Formula, Space group, Case, Theory, Remark, Formation enthalpy [eV]
tetragonal CaBe2Ge2, P4/nmm, "neutral germanium antisite on the beryllium site (5-fold site), 30-atom supercell, elemental reference states", DFT (LDA), doubtful: it includes the strain energy of another functional's geometry, 0.9